First-principles data

| formula | case | method | remark | shift on doping of the fourth-lowest level into which the conduction band edge splits (majority spin) [eV] | spectral weight of the fourth-lowest level into which the conduction band edge splits (majority spin) [%] |
|---|---|---|---|---|---|
| 2H-MoSe2 (P63/mmc) with F on 6.25% of the Se sites (2.0×10²¹ cm⁻³) | bulk layered crystal, periodic array of neutral dopants, at the undoped r2SCAN+rVV10 lattice, site symmetry m, no spin-orbit coupling | HSE06 on r2SCAN+rVV10 geometries | not checked against measurements; another form is close in energy, and other methods may prefer it; the conduction band edge is ill-defined | 0.226 | 22 |